Calculated properties

[r²SCAN + spin-orbit coupling] tetragonal Ba3Sc2S6 in I4/mmm: energy separation of the spin-split valence bands = 0.00 meV, VB spin-splitting coefficient α = 0.00 eV Å, conduction-band spin splitting = 0.00 meV, conduction-band spin-splitting constant α = 0.00 eV Å
[r²SCAN + spin-orbit coupling] Ag2CuPO4 in P1: energy separation of the spin-split valence bands = 44 meV, conduction-band spin splitting = 0.00 meV, conduction-band spin-splitting constant α = 0.07 eV Å